Computed values

* rock-salt PbTe (space group Fm-3m), P substituting for Te, 1 in 16: DFT-PBE (remark: doubtful) substitution energy 1.6 eV
* WMoGeSi3 (space group P4mm, no. 99), lead-on-molybdenum substitution (PbMo), 1 out of 4: MACE-MPA-0 (machine-learned potential) substitution energy 6.6 eV
* NbMoN2 (space group P-3m1, no. 164), indium-on-molybdenum substitution (InMo), 1 out of 8: DFT-PBE (remark: doubtful: it includes the strain energy of another functional's geometry) substitution energy 2.1 eV
* MoAl5 (space group P6322, no. 182), zinc-on-aluminum substitution (ZnAl) (site 1 of 3), 1 out of 30: DFT (LDA) (remark: doubtful: it includes the strain energy of another functional's geometry) substitution energy 0.3 eV
* C15 TaV2 (space group Fd-3m, no. 227), hafnium-on-tantalum substitution (Hf_Ta), 1 out of 8: DFT-PBEsol substitution energy 0.5 eV
* layered Li2MnO3, fluorine-on-oxygen substitution (FO) (site 2 of 2), 1 out of 18: DFT-PBEsol substitution energy -0.4 eV
* Ta2NbC3 (space group C2/m, no. 12), titanium-on-niobium substitution (TiNb), 1 out of 5: PET-MAD-S 1.6 (machine-learned potential) substitution energy -1.0 eV
* Mg2GeSiO6 (space group R3, no. 146), gallium-on-magnesium substitution (GaMg) (site 2 of 2), 1 out of 8: DFT-PBEsol substitution energy 4.7 eV
* Sb4Se3Te3 (space group P-1, no. 2), chlorine-on-selenium substitution (ClSe) (6-fold site), 1 out of 9: PET-OMat-S+D3(BJ) (machine-learned potential) substitution energy -0.7 eV
* CdS (space group R3m, no. 160), gold-on-cadmium substitution (AuCd), -0.75% (111) epitaxial strain, dopant fraction 1/16: MACE-MPA-0 (machine-learned potential) substitution energy 1.8 eV
* TiSi2O6 (space group C222), Ga substituting for Ti, 1 in 4: DFT-PBE substitution energy 6.2 eV
* BaSrTa2O6 (space group P4/mmm, no. 123), nitrogen-on-oxygen substitution (NO) (site 1 of 3), 1 out of 24: SevenNet-0 (machine-learned potential) substitution energy 1.9 eV
* tetragonal BaO2 (space group I4/mmm), Sr substituting for Ba, 1 in 8: DFT-PBEsol substitution energy 0.1 eV
* LiHg3 (space group P63/mmc, no. 194), copper-on-lithium substitution (CuLi), +1.2% (0001) epitaxial strain, dopant fraction 1/6: DFT-PBEsol substitution energy 1.7 eV
* beta-HGaO2, germanium-on-gallium substitution (GeGa), 1 out of 8: PBEsol+D3 (remark: doubtful: it includes the strain energy of another functional's geometry) substitution energy 2.4 eV
* Si2GeSn (space group R3m, no. 160), bismuth-on-tin substitution (BiSn), 1 out of 7: DFT-r2SCAN (remark: doubtful: it includes the strain energy of another functional's geometry) substitution energy 1.2 eV